According to PET-OMat-S (machine-learned potential), Al4NP2Sb [P3m1] has a lowest zone-center optical phonon frequency (negative if imaginary) of 48.45 cm-1.